First-principles data

| compound | symmetry | functional | result |
|---|---|---|---|
| Bi₄O₅S | C2/c | r²SCAN+rVV10 | volumetric mass density 8.63 g cm⁻³; formation energy ΔEcp relative to the most competing phases 52 meV atom⁻¹; cohesive energy 3.93 eV per atom |
| Sc3RhB2 | Cm | r2SCAN | volumetric mass density 4.81 g cm⁻³; formation energy ΔEcp relative to the most competing phases 60 meV atom⁻¹; cohesive energy 5.74 eV per atom; density of states at the Fermi level 0.60 per eV per atom |
| chalcopyrite BeGeN₂ | - | r2SCAN | volumetric mass density 4.95 g cm⁻³; formation energy ΔEcp relative to the most competing phases -158 meV atom⁻¹; cohesive energy 5.07 eV per atom |
| PtWCl₆ | P3̄ | r²SCAN+rVV10 | volumetric mass density 5.38 g cm⁻³; formation energy ΔEcp relative to the most competing phases 79 meV atom⁻¹; cohesive energy 3.70 eV per atom; density of states at the Fermi level 0.23 per eV per atom |